Simulation summary

monoclinic ZrO2, defect pair of a Sr-on-Zr substitution and a Si-on-Zr substitution, charge -1, spin 1/2, about C1 symmetry, nucleus: O with 1 O at 2.11 Å and 3 Zr at 2.17 to 2.27 Å, with the most spin | HSE (remark: this charge is never the stable one) | Fermi contact hyperfine coupling a_iso of ¹⁷O -69.8 MHz | ¹⁷O dipolar hyperfine coupling T (A∥ = a_iso + 2T) -106 MHz | nuclear quadrupole coupling constant of ¹⁷O -10.8 MHz | asymmetry parameter η 0.10 | site spin magnetisation (Voronoi-cell integration) 0.671 electrons | spin-up minus spin-down s occupation in the atom's PAW sphere 0.013 electrons